With r²SCAN+rVV10, we obtain for NaGeSbTe3 in P3m1 a theoretical density of 5.61 g/cm³, a decomposition energy ΔEd (compound minus competing phases) of 23 meV atom⁻¹ and a cohesive energy per atom of 2.94 eV atom⁻¹. In the lab, Ge0.5Na0.5Sb0.5Te1.5 (alloy, cubic, Fm-3m) shows a density of 5.64 g/cm³ (X-ray density, metastable, quenched). Calculations on D022-TiGa3 with r2SCAN meta-GGA yield a theoretical density of 6.91 g/cm³, a cohesive energy per atom of 3.70 eV atom⁻¹ and an electronic DOS g(EF) of 0.328 per eV per atom. With GGA-PBEsol, we obtain for N2 Os1 Re4 Ti1 in P-6m2 a theoretical density of 17.54 g/cm³ and an electronic DOS g(EF) of 0.57 per eV per atom. Calculations on Cu3 In1 Sc1 Zn1 in R3m with r2SCAN meta-GGA yield a theoretical density of 7.73 g/cm³, a decomposition energy ΔEd (compound minus competing phases) of 45 meV atom⁻¹, a cohesive energy per atom of 3.51 eV atom⁻¹ and an electronic DOS g(EF) of 0.62 per eV per atom. Calculations on LaSnSb2 in P4/nmm with r2SCAN meta-GGA yield a theoretical density of 6.92 g/cm³, a decomposition energy ΔEd (compound minus competing phases) of 134 meV atom⁻¹, a cohesive energy per atom of 3.71 eV atom⁻¹ and an electronic DOS g(EF) of 0.57 per eV per atom. Calculations on Ca1 F4 Pd1 in I4/mcm with r2SCAN meta-GGA yield a theoretical density of 4.59 g/cm³, a decomposition energy ΔEd (compound minus competing phases) of 7 meV atom⁻¹ and a cohesive energy per atom of 4.44 eV atom⁻¹. Experimentally, it has a density of 4.59 g/cm³ (KBrF4 type, pycnometry). Calculations on Hf1 N2 Ti1 in R-3m with r2SCAN meta-GGA yield a theoretical density of 9.95 g/cm³, a decomposition energy ΔEd (compound minus competing phases) of 41 meV atom⁻¹, a cohesive energy per atom of 7.05 eV atom⁻¹ and an electronic DOS g(EF) of 0.39 per eV per atom. With r2SCAN meta-GGA, we obtain for Ga1 Ge1 O5 Y1 in Pbam a theoretical density of 5.90 g/cm³, a decomposition energy ΔEd (compound minus competing phases) of -11 meV atom⁻¹ and a cohesive energy per atom of 5.76 eV atom⁻¹. With r²SCAN+rVV10, we obtain for Ge1 Rh1 Zr1 in Pnma a theoretical density of 8.91 g/cm³, a decomposition energy ΔEd (compound minus competing phases) of -94 meV atom⁻¹, a cohesive energy per atom of 6.31 eV atom⁻¹ and an electronic DOS g(EF) of 0.61 per eV per atom. With r2SCAN meta-GGA, we obtain for Al2 F3 H3 in P1 a theoretical density of 2.40 g/cm³, a decomposition energy ΔEd (compound minus competing phases) of 37 meV atom⁻¹ and a cohesive energy per atom of 4.04 eV atom⁻¹. Calculations on Ca2 Nb1 Sb2 Sc1 in P-4m2 with r²SCAN+rVV10 yield a theoretical density of 5.04 g/cm³, a decomposition energy ΔEd (compound minus competing phases) of 155 meV atom⁻¹, a cohesive energy per atom of 4.30 eV atom⁻¹ and an electronic DOS g(EF) of 0.28 per eV per atom. Calculations on Br1 I1 Sr1 in Pnma with vdW-DF3-opt2 yield a theoretical density of 5.00 g/cm³ and a decomposition energy ΔEd (compound minus competing phases) of -33 meV atom⁻¹.